Computed values

[DFT (LDA)] rhombohedral HgAsP(11-20) (R3m), thickness t = 10.2 Å: EA = 4.62 eV
[DFT-HSE06] orthorhombic ZnTi2O(0 0 1) (Cmcm), thickness t = 10.3 Å: workfunction = 3.66 eV
[DFT (LDA)] cubic Au2Si (Fm-3m): average DOS within approximately ±0.4 eV of the Fermi level = 0.360 states/eV per atom
[DFT-HSE06] tetragonal Zn3Au4Ni (P4/mmm), Va_Au^{×} defect (next to 6 Au and 8 Zn), supercell of 32 atoms: average DOS within approximately ±0.4 eV of the Fermi level = 0.290 states/eV per atom
[DFT-HSE06] C14 Co2Ta (P6_3/mmc): average DOS within approximately ±0.4 eV of the Fermi level = 0.436 states/eV per atom, spin polarization ratio near the Fermi energy = 8.33 %, maximum spin magnetic moment on a single atom = 2.211 Bohr magnetons
[DFT-r2SCAN] trigonal Al4Ga2N5P (P3m1), Va_Al^{×} defect (site 3 of 4), 36-atom cell, μ_i = μ_i(pure element): defect formation energy = 7.19 eV
[PBEsol+D3(BJ)] Sn3S4Se2, Va_Se^{×} defect in a sheet, 27-atom cell, μ_i = μ_i(pure element) (remark: doubtful: it includes the strain energy of another functional's geometry): defect formation energy = 1.53 eV
[OFR2] Cu3Pd3In2SnSb (Pm) (remark: doubtful: it includes the strain energy of another functional's geometry): mixing energy relative to Cu6In2SnSb and Pd6In2SnSb in the Pmm2 structure = -52.27 meV per atom
[BEEF-vdW] tetragonal SnMg4Sb(1 0 1) (P4/mmm), thickness t = 11.8 Å: workfunction = 3.06 eV
[PET-OMat-S (machine-learned potential)] Nb8Mn (I4/mmm): cell volume per atom = 17.5 Å³/atom
[DFT-r2SCAN] tetragonal IrO2 (P4_2/mnm), Re_Ir defect, substitution level 1/8 (remark: doubtful): ΔE_sub = -2.01 eV
[DFT-HSE06] monoclinic In2Ag2TeSe3 (C2): cell volume per atom = 29.7 Å³/atom
[DFT-HSE06] tetragonal WV3 (P4/mmm), Va_W^{×} defect, supercell of 32 atoms: average DOS within approximately ±0.4 eV of the Fermi level = 0.993 states/eV per atom
[MACE-MPA-0 (machine-learned potential)] tetragonal TaHfGe (I4/mmm): VRH shear modulus G = 60.15 GPa, VRH Young's modulus = 160.6 GPa, elastic stiffness c11 = 197.3 GPa, elastic stiffness c12 = 175.3 GPa, elastic stiffness c13 = 107.1 GPa, elastic stiffness c33 = 289.4 GPa
[EV93] Cs2KI3 (P-3m1): average ε_∞ = 2.630, n_avg (long-wavelength limit, mean over directions) = 1.622, optical birefringence (extraordinary minus ordinary) = 0.007
[DFT-HSE06] Cd5Zn3S7Te (Cm), neutral Cd vacancy (site 2 of 3), 32-atom cell: theoretical widest band gap in the vicinity of the Fermi level = 1.506 eV, theoretical HOMO-LUMO gap = 0.034 eV, net spin magnetic moment per cell = 1.999 Bohr magnetons, maximum spin magnetic moment on a single atom = 0.434 Bohr magnetons
[DFT-PBEsol] YB (Cmcm), neutral H interstitial, 36-atom cell, B-rich: defect formation energy = -0.84 eV
[DFT-r2SCAN] MoCoGe, (001) film, about 14 Å thick (on the ordered crystal's own axes), with Hf for the outermost Mo (remark: doubtful: the cells may be in different spin or electronic states, so their differences needn't come from the stated change): net magnetic moment μ = 0.32 Bohr magnetons per atom
[r²SCAN+D3(BJ)] trigonal Pt5Se8Te2 (P3m1), Pt_Te^{×} defect (site 1 of 2), supercell of 45 atoms: average DOS within approximately ±0.4 eV of the Fermi level = 0.240 states/eV per atom
[DFT-HSE06] tetragonal NiVLaP2(1 0 0) (I-4m2), thickness t = 5.7 Å: theoretical band gap = 0.00 eV
[Hartree-Fock] rhombohedral VZnLa2O6 (R-3): maximum spin magnetic moment on a single atom = 0.995 Bohr magnetons
[SG4] triclinic Zn2La13 (P-1), Cd_Zn defect, substitution level 1/4 (remark: doubtful: it includes the strain energy of another functional's geometry): ΔE_sub = 0.03 eV
[DFT-HSE06] trigonal Cu7Pt4Rh (P-3m1), Ag_Pt defect (site 1 of 2), 25% Ag doping: average DOS within approximately ±0.4 eV of the Fermi level = 0.354 states/eV per atom
[WC] ScZrPtPd (F-43m), (110) surface, 9.3 Å film: average DOS within approximately ±0.2 eV of the Fermi level = 0.943 states/eV per atom